crystal  theory  remark  result
a single Fe adatom at a B step (with a triangular microfacet) of Ti(0001)  transition-state theory on RPBE with PBEsol's prefactor  the same calculation in r2SCAN+rVV10 missed its lab check on barriers; the adatom is metastable, as it's lower once it enters or rearranges the surface; functionals disagree on its spin; the prefactor is assumed, and may be tenfold off  rate per path of descending the step by exchange (25 °C) 2.8e+08 s⁻¹; rate per path of descending the step by exchange (100 °C) 1.7e+09 s⁻¹; rate per path of descending the step by exchange (250 °C) 1.4e+10 s⁻¹; rate per path of descending the step by exchange (400 °C) 4.6e+10 s⁻¹
single Mg adatom at a square-microfacet (A-type) step on the Ag(111) surface  transition-state theory on r²SCAN+rVV10  this method missed its lab check on barriers; the prefactor is assumed, and may be tenfold off  rate per path of descending the step by exchange (25 °C) 3.2e+07 s⁻¹; rate per path of descending the step by exchange (100 °C) 3e+08 s⁻¹; rate per path of descending the step by exchange (250 °C) 3.8e+09 s⁻¹; rate per path of descending the step by exchange (400 °C) 1.5e+10 s⁻¹
single Sn adatom at a square-microfacet (A-type) step on the Pd(111) surface  transition-state theory on r²SCAN+rVV10 with PBEsol's prefactor  this method missed its lab check on barriers; the slab's magnetism may be an artefact; the prefactor is assumed, and may be tenfold off  rate per path of descending the step by exchange (25 °C) 4.9e+07 s⁻¹; rate per path of descending the step by exchange (100 °C) 4e+08 s⁻¹; rate per path of descending the step by exchange (250 °C) 4.5e+09 s⁻¹; rate per path of descending the step by exchange (400 °C) 1.7e+10 s⁻¹
single Ag adatom at a square-microfacet (A-type) step on the Al(111) surface  transition-state theory on RPBE with r²SCAN+rVV10's prefactor  the same calculation in r2SCAN+rVV10 missed its lab check on barriers; the prefactor is assumed, and may be tenfold off  rate per path of descending the step by exchange (25 °C) 2.2e+10 s⁻¹; rate per path of descending the step by exchange (100 °C) 5e+10 s⁻¹
one Ti adatom at the triangular-microfaceted B step of the Cu(111) surface  transition-state theory on RPBE with r²SCAN+rVV10's prefactor  the same calculation in r2SCAN+rVV10 missed its lab check on barriers; the prefactor is assumed, and may be tenfold off; only a scale, as the barrier is under 3 kT  rate per path of descending the step by exchange (100 °C) 1.5e+11 s⁻¹; rate per path of descending the step by exchange (250 °C) 3e+11 s⁻¹; rate per path of descending the step by exchange (400 °C) 4.5e+11 s⁻¹
isolated Ru adatom at the A step of stepped Ru(0001), the step having a square microfacet and Ni in every third edge site  transition-state theory on r²SCAN+rVV10 with PBEsol's prefactor  this method missed its lab check on barriers; the program warned about an electronic state; functionals disagree on its spin; the slab's magnetism may be an artefact; the added element's arrangement is assumed; the prefactor is assumed, and may be tenfold off  rate per path of descending the step by exchange (25 °C) 36000 s⁻¹; rate per path of descending the step by exchange (100 °C) 1.5e+06 s⁻¹; rate per path of descending the step by exchange (250 °C) 9.9e+07 s⁻¹; rate per path of descending the step by exchange (400 °C) 1e+09 s⁻¹
one Fe adatom at the triangular-microfaceted B step of the Ir(111) surface  transition-state theory on r²SCAN+rVV10  this method missed its lab check on barriers; the prefactor is assumed, and may be tenfold off  rate per path of descending the step by exchange (25 °C) 0.24 s⁻¹; rate per path of descending the step by exchange (100 °C) 100 s⁻¹; rate per path of descending the step by exchange (250 °C) 100000 s⁻¹; rate per path of descending the step by exchange (400 °C) 4.7e+06 s⁻¹
single Hf adatom at a square-microfacet (A-type) step on the Rh(111) surface  transition-state theory on PBEsol  the same calculation in r2SCAN+rVV10 missed its lab check on barriers; the prefactor is assumed, and may be tenfold off  rate per path of descending the step by exchange (25 °C) 200000 s⁻¹; rate per path of descending the step by exchange (100 °C) 5e+06 s⁻¹; rate per path of descending the step by exchange (250 °C) 2e+08 s⁻¹; rate per path of descending the step by exchange (400 °C) 1.5e+09 s⁻¹
one Pt adatom at the triangular-microfaceted B step of the Zr(0001) surface  transition-state theory on RPBE with PBEsol's prefactor  the same calculation in r2SCAN+rVV10 missed its lab check on barriers; the program warned about an electronic state; the slab's magnetism may be an artefact; the prefactor is assumed, and may be tenfold off  rate per path of descending the step by exchange (25 °C) 6400 s⁻¹; rate per path of descending the step by exchange (100 °C) 340000 s⁻¹; rate per path of descending the step by exchange (250 °C) 3.1e+07 s⁻¹; rate per path of descending the step by exchange (400 °C) 3.8e+08 s⁻¹
a single Al adatom at a close-packed step of V(110)  transition-state theory on RPBE with PBEsol's prefactor  the same calculation in r2SCAN+rVV10 missed its lab check on barriers; the prefactor is assumed, and may be tenfold off; only a scale, as the barrier is under 3 kT  rate per path of descending the step by exchange (400 °C) 1.8e+11 s⁻¹
single Ru adatom at a square-microfacet (A-type) step on the Os(0001) surface  transition-state theory on RPBE with r²SCAN+rVV10's prefactor  the same calculation in r2SCAN+rVV10 missed its lab check on barriers; the prefactor is assumed, and may be tenfold off  rate per path of descending the step by exchange (25 °C) 1.3e-07 s⁻¹; rate per path of descending the step by exchange (100 °C) 0.0011 s⁻¹; rate per path of descending the step by exchange (250 °C) 31 s⁻¹; rate per path of descending the step by exchange (400 °C) 9300 s⁻¹
single Ir adatom at a square-microfacet (A-type) step on the Pt(111) surface  transition-state theory on r²SCAN+rVV10 with PBEsol's prefactor  this method missed its lab check on barriers; functionals disagree on its spin; the slab's magnetism may be an artefact; the prefactor is assumed, and may be tenfold off  rate per path of descending the step by exchange (25 °C) 1.6e+10 s⁻¹; rate per path of descending the step by exchange (100 °C) 4.6e+10 s⁻¹; rate per path of descending the step by exchange (250 °C) 1.5e+11 s⁻¹